the reaction BH2OC(CH3)(CHC(CH3)(O))* → BHOC(CH3)(CHC(CH3)(O))* + H* on Ir(111) / harmonic transition-state theory on rev-vdW-DF2 (remark: this method missed its lab check on barriers; a lower, chelated state may have been missed; the barrier may be far too high, as the path may not begin at the reactant's lowest pose; an earlier saddle may be higher) / log10(k1/s⁻¹), forward step, T = 200 °C: 9.6 / log10(k1/s⁻¹), forward step, T = 300 °C: 10.2 / log10(k1/s⁻¹), forward step, T = 400 °C: 10.6
reaction Rh(CH2CHCHCH2)(Cp)* + H* → Rh(CH2CHCHCH2)* + CpH* on Rh(100) / harmonic transition-state theory on RPBE//rev-vdW-DF2 (remark: an adsorbate's ring lies on the surface, and has nearly left its metal; the saddle is only one stage's, and another may be higher; DFT didn't follow the whole path) / log10 k_fwd (s⁻¹ per site, unit coverages) at 200 °C: 3.5 / log10 k_fwd (s⁻¹ per site, unit coverages) at 300 °C: 5.1 / log10 k_fwd (s⁻¹ per site, unit coverages) at 400 °C: 6.2